Computed values

According to PBEsol, RbKTl2BrCl3 (Pm, No. 6) has a m_e* of 0.45 m0. According to PBEsol+D3, MgZnSe2 (I-42d, No. 122) has a m_e* of 0.15 m0. According to mBEEF, KIBr (C2/m, No. 12) has a m_e* of 1.24 m0. According to PBEsol, NaIn2I2Cl (C2/c, No. 15) has a m_e* of 0.38 m0. At the LDA level, Al4PAsSb2 (I-42m, No. 121) shows a m_e* of 0.19 m0. At the r2SCAN level, RhSc3S6 (R-3) shows a m_e* of 0.94 m0. According to AM05+U, Sc2O2Se (P-3m1, No. 164) has a m_e* of 0.75 m0. According to vdW-DF3-opt2, GeBi2Se4 (R3m, No. 160) (remark: doubtful: the gap is so narrow that the bands may be inverted) has a m_e* of 1.31 m0. According to rVV10, Sn3S4Se2 (C2/m, No. 12) (remark: doubtful) has a m_e* of 0.35 m0. According to N12, NaRhSSe (R3m, No. 160) has a m_e* of 0.32 m0. At the PBEsol level, NaAuF6 (R-3, No. 148) (remark: doubtful) shows a m_e* of 2.10 m0. At the r2SCAN level, FrCdICl2 (P4/mmm) shows a m_e* of 0.21 m0. At the HSE06 level, CsRb3Fe2O4 (Amm2, No. 38) shows a m_e* of 0.73 m0. At the WC level, CsKRb2Te2 (P-3m1, No. 164) shows a m_e* of 0.23 m0. According to r2SCAN, BeMgCd2Te2Se2 (Cmm2) has a m_e* of 0.17 m0. According to PBEsol, Li2BaSrAs2 (P-3m1, No. 164) has a m_e* of 0.41 m0.